crystal & space group & method & result \\
\hline
cubic NaCe3Se4 & Pm-3m, cubic & r2SCAN+rVV10 & nearest-neighbour bond length d(Ce–Se) 3.00 Å; nearest-neighbour bond length d(Na–Se) 3.00 Å \\
PbGa2S4 & Fddd & DFT-r2SCAN & nearest-neighbour bond length d(Ga–S) 2.25 Å; nearest-neighbour bond length d(Pb–S) 3.10 Å \\
La2AgSbS5 & Cmc21 & DFT-r2SCAN & nearest-neighbour bond length d(Ag–S) 2.49 Å; nearest-neighbour bond length d(Sb–S) 2.58 Å; nearest-neighbour bond length d(La–S) 2.94 Å \\
orthorhombic Ba6Au5Sn & Immm, orthorhombic & DFT-r2SCAN & nearest-neighbour bond length d(Ba–Au) 3.44 Å; nearest-neighbour bond length d(Ba–Sn) 3.54 Å \\
CsZn2NpCl8 & R-3 & r2SCAN+rVV10 & nearest-neighbour bond length d(Zn–Cl) 2.18 Å; nearest-neighbour bond length d(Np–Cl) 2.75 Å; nearest-neighbour bond length d(Cs–Cl) 3.69 Å \\
La5AuZn2 & I4/mcm & DFT-r2SCAN & minimum Zn–Zn interatomic distance 2.50 Å; nearest-neighbour bond length d(La–Zn) 3.07 Å; nearest-neighbour bond length d(La–Au) 3.25 Å \\
monoclinic Sr2CdRuO6 & C2/m, monoclinic & DFT-r2SCAN & nearest-neighbour bond length d(Ru–O) 1.91 Å; nearest-neighbour bond length d(Cd–O) 2.24 Å; nearest-neighbour bond length d(Sr–O) 2.49 Å \\
monoclinic Y4Se3S2 & C2/m, monoclinic & r2SCAN+rVV10 & nearest-neighbour bond length d(Y–S) 2.67 Å; nearest-neighbour bond length d(Y–Se) 2.86 Å \\
orthorhombic Y2AlTe & Cmcm, orthorhombic & r2SCAN+rVV10 & minimum Al–Al interatomic distance 2.71 Å; nearest-neighbour bond length d(Y–Te) 3.07 Å; nearest-neighbour bond length d(Y–Al) 3.09 Å \\
triclinic C11H16Cl2N2O2Zn & P-1, triclinic & r2SCAN+rVV10 & nearest-neighbour bond length d(Zn–O) 1.96 Å; nearest-neighbour bond length d(Zn–Cl) 2.23 Å \\
tetragonal Li2Th2As3O & P4/nmm, tetragonal & DFT-r2SCAN & nearest-neighbour bond length d(Th–O) 2.41 Å; nearest-neighbour bond length d(Li–As) 2.59 Å; minimum As–As interatomic distance 2.84 Å; nearest-neighbour bond length d(Th–As) 3.03 Å \\
trigonal CsLiTiCl6 & P312, trigonal & r2SCAN+rVV10 & nearest-neighbour bond length d(Ti–Cl) 2.35 Å; nearest-neighbour bond length d(Li–Cl) 2.52 Å; nearest-neighbour bond length d(Cs–Cl) 3.42 Å \\